DFT results

DFT (PBEsol) gives adsorbed atomic O on the (111) surface of Cu (Fm-3m) (unreconstructed, with the A step (close-packed, with a square microfacet), on the vicinal (557) surface with terraces 12.4 Å wide, one O per 7.6 Å of step, with O at the step, in an hcp hollow, bonded to 2 Cu of the terrace and 1 Cu of the step's foot) a height above the unrelaxed step edge of -0.87 Å, an offset from the unrelaxed step edge towards the lower terrace of 3.04 Å and a shortest O-Cu distance of 1.87 Å.